Simulation summary

AlP (110) (F-43m) on Na2O (110) (Fm-3m), fit 2 / r2SCAN+rVV10 / work of separation 2.12 J m-2 / minimum atom–atom distance between film and substrate 1.83 Å / dipole-induced potential shift at the interface 4.17 eV
MoB (001) (I41/amd) on GaSb (100) (F-43m) / r2SCAN+rVV10 / minimum atom–atom distance between film and substrate 2.32 Å / dipole-induced potential shift at the interface -0.329 eV
Cd3Ta on amorphous ZrO2 / r²SCAN (remark: a learned potential made the glass) / vacuum work function of the separated metal slab 3.87 eV / unrelaxed Wad 0.728 J m-2
ordered Sn0.125Ge0.875Te (#160) / derived from HSE06 and from an estimate of the branch point (r2SCAN+rVV10) / EBP − E_CBM (shifted) -0.95 eV
BaS3 (P-421m) / derived from HSE06 and from an estimate of the branch point (r2SCAN) / shifted charge neutrality level (CNL) above the VBM 0.967 eV
Hf (10-10) (P63/mmc) on Ca3BN3 (110) (P4/mmm) / r2SCAN+rVV10 / minimum atom–atom distance between film and substrate 2.02 Å / dipole-induced potential shift at the interface 2.42 eV
Sb (0001) (R-3m) on Sb2Te2Se (0001) (R-3m) / r2SCAN+rVV10 (remark: this method failed a lab check: work of separation) / work of separation 0.373 J m-2
V3Sb (110) (Pm-3n) on PtGe2 (110) (Pnnm) / r2SCAN+rVV10 / work of separation 4.44 J m-2 / minimum atom–atom distance between film and substrate 2.39 Å / contact potential difference (CPD) -0.657 eV
MgSb2O6 (001) (P42/mnm) on a MgF2 (100) (P42/mnm) substrate, fit 2 / r2SCAN+rVV10 with HSE06 band edges / VBM of MgSb2O6 relative to MgF2 2.18 eV / CBM of MgSb2O6 relative to MgF2 -4.18 eV
Ni3Sn4 (001) (C2/m) on MnPt (001) (P4/mmm) / r2SCAN+rVV10 / minimum atom–atom distance between film and substrate 2.61 Å
Ba3Nb2O8 (01-15) (R-3m) on SrMg2Bi2 (10-11) (P-3m1) / r2SCAN+rVV10 / work of separation 0.768 J m-2 / minimum atom–atom distance between film and substrate 1.95 Å / dipole-induced potential shift at the interface -0.589 eV
PbClF (001) (P4/nmm) on a Cu2O (110) (Pn-3m) substrate / r2SCAN+rVV10 with HSE06 band edges / VBM of PbClF relative to Cu2O -3.55 eV / CBM of PbClF relative to Cu2O -1.22 eV
TiC (100) (Fm-3m) on Sr4As2O (001) (I4/mmm) / r2SCAN+rVV10 / minimum atom–atom distance between film and substrate 2.85 Å / dipole-induced potential shift at the interface 1.22 eV
Mo0.25W0.75S2/ZrS2 van der Waals heterostructure / r2SCAN+rVV10 with HSE06 band edges (remark: this method failed a lab check: barrier for holes) / VBM of ZrS2 relative to Mo0.25W0.75S2 -0.989 eV
KH (100) (Fm-3m) on PbTiO3 (100) (Pm-3m) / r2SCAN+rVV10 / work of separation 1.75 J m-2 / minimum atom–atom distance between film and substrate 1.96 Å / dipole-induced potential shift at the interface -2.24 eV
TiS2/ML InSe contact / r2SCAN+rVV10 / work per unit area to rigidly separate the interface 0.235 J m-2 / out-of-plane spacing between the 2D layer and the electrode 3.35 Å / WF of the contact 5.99 eV / vacuum-level shift ΔE_vac upon sheet adsorption -0.208 eV